* Mo(110)-(2×1) with 0.5 ML of O in threefold hollow sites, surface Mo atom (bonded to 14 Mo, and to N of the adsorbate; 3.3 Å below the adsorbate-free surface's top heavy atom) beside reacted NF3 (split into N (on Mo) and 3 × F (on Mo)), coverage 0.89 × 10¹⁴ cm⁻²: PBEsol ΔSCF on r²SCAN+rVV10 geometries (remark: its lab check passed, but had no case like this; other products may be lower) BE(Mo 3d5/2) relative to the Fermi edge with single-line experimental calibration 228.01 eV, Mo 3d5/2 CLS relative to the substrate component 0.12 eV